Calculated properties

| Compound | Space group | Case | Functional | Remark | ¹⁷⁷Hf A-tensor eigenvalue of smallest magnitude [MHz] | Intermediate-magnitude principal value of the ¹⁷⁷Hf hyperfine tensor [MHz] | Largest-magnitude principal value of the ¹⁷⁷Hf hyperfine tensor [MHz] |
|---|---|---|---|---|---|---|---|
| polar orthorhombic hafnia | Pca2₁ | nitrogen–zirconium defect pair (N_O–Zr_Hf), charge 0, spin 1/2, on the O site with 3 Hf at a mean 2.10 Å, about C1 symmetry, nucleus: Hf with 1 N at 2.10 Å and 6 O at 2.11 to 2.24 Å, 2.1 Å from the atom with the most spin | HSE06 | the electron may be partly the host's own; the isotropic part lacks core polarization | -24.2 | -25.9 | -26.7 |